Calculated properties

MgCrO4 (Cmcm, No. 63) was studied in r2SCAN+U, where its mass per unit volume equals 3.22 g/cm^3 and its signed distance to the hull of all other phases (positive above) equals -82 meV atom⁻¹.

delafossite CuCoO2 (R-3m, No. 166) was studied in r²SCAN, where its mass per unit volume equals 6.56 g/cm^3, its signed distance to the hull of all other phases (positive above) equals -57 meV atom⁻¹ and its cohesive energy of the solid equals 4.69 eV per atom.

Zr3AuO (Cmcm, No. 63) was studied in r²SCAN, where its mass per unit volume equals 9.24 g/cm^3, its signed distance to the hull of all other phases (positive above) equals -11 meV atom⁻¹, its cohesive energy of the solid equals 6.12 eV per atom and its electronic density of states at the Fermi level N(EF) equals 0.65 per eV per atom.

YGe3 (Cmcm, No. 63) was studied in r2SCAN+rVV10, where its mass per unit volume equals 6.23 g/cm^3, its signed distance to the hull of all other phases (positive above) equals 31 meV atom⁻¹, its cohesive energy of the solid equals 4.64 eV per atom and its electronic density of states at the Fermi level N(EF) equals 0.29 per eV per atom.

Within r2SCAN+rVV10, Zr2Fe3Ni4 (C2/m, No. 12) is found to have a mass per unit volume of 8.21 g/cm^3, a signed distance to the hull of all other phases (positive above) of 57 meV atom⁻¹, a cohesive energy of the solid of 5.39 eV per atom and an electronic density of states at the Fermi level N(EF) of 0.73 per eV per atom.

Within r²SCAN, YSbSe3 (P21/m, No. 11) is found to have a mass per unit volume of 5.04 g/cm^3, a signed distance to the hull of all other phases (positive above) of 29 meV atom⁻¹ and a cohesive energy of the solid of 4.06 eV per atom.

Within r²SCAN, Co2ZrO6 (P-31m, No. 162) is found to have a mass per unit volume of 5.65 g/cm^3, a signed distance to the hull of all other phases (positive above) of 93 meV atom⁻¹, a cohesive energy of the solid of 5.48 eV per atom and an electronic density of states at the Fermi level N(EF) of 0.31 per eV per atom.

As measured, Cu3AsSe4 (I-42m) has a density of 5.61 g/cm³. Within r²SCAN, Cu3AsSe4 (Pmn21, No. 31) is found to have a mass per unit volume of 5.66 g/cm^3, a signed distance to the hull of all other phases (positive above) of 8 meV atom⁻¹ and a cohesive energy of the solid of 3.27 eV per atom.

In experiments on Bi4Te3 (R-3m), the density is 8.45 g/cm³ (pilsenite). Within LDA, pilsenite (Bi4Te3) (R-3m, No. 166) is found to have a mass per unit volume of 8.79 g/cm^3, a signed distance to the hull of all other phases (positive above) of 0 meV atom⁻¹ and an electronic density of states at the Fermi level N(EF) of 0.02 per eV per atom.

Within r²SCAN, Sc5Ga2Sb2 (Cmce, No. 64) is found to have a mass per unit volume of 5.05 g/cm^3, a signed distance to the hull of all other phases (positive above) of -30 meV atom⁻¹, a cohesive energy of the solid of 4.34 eV per atom and an electronic density of states at the Fermi level N(EF) of 0.40 per eV per atom.

CuZr4S8 (P3m1, No. 156) was studied in r²SCAN, where its mass per unit volume equals 4.04 g/cm^3, its signed distance to the hull of all other phases (positive above) equals 26 meV atom⁻¹, its cohesive energy of the solid equals 5.51 eV per atom and its electronic density of states at the Fermi level N(EF) equals 0.41 per eV per atom.

Within r²SCAN, Ta3AlC4 (Pm-3m, No. 221) is found to have a mass per unit volume of 11.87 g/cm^3, a signed distance to the hull of all other phases (positive above) of 101 meV atom⁻¹, a cohesive energy of the solid of 7.70 eV per atom and an electronic density of states at the Fermi level N(EF) of 0.21 per eV per atom.

Within r²SCAN, CdBe3Se4 (R3m, No. 160) is found to have a mass per unit volume of 4.78 g/cm^3, a signed distance to the hull of all other phases (positive above) of 93 meV atom⁻¹ and a cohesive energy of the solid of 3.62 eV per atom.

Within r2SCAN+rVV10, PtSeS (P3m1, No. 156) is found to have a mass per unit volume of 8.55 g/cm^3, a signed distance to the hull of all other phases (positive above) of 11 meV atom⁻¹ and a cohesive energy of the solid of 4.40 eV per atom.

wurtz-stannite Ag2CdSiS4 was studied in r2SCAN+rVV10, where its mass per unit volume equals 4.60 g/cm^3, its signed distance to the hull of all other phases (positive above) equals -7 meV atom⁻¹ and its cohesive energy of the solid equals 3.66 eV per atom.

Tl2TeI6 (P21/c) was studied in r2SCAN+rVV10, where its mass per unit volume equals 5.98 g/cm^3, its signed distance to the hull of all other phases (positive above) equals -31 meV atom⁻¹ and its cohesive energy of the solid equals 2.20 eV per atom.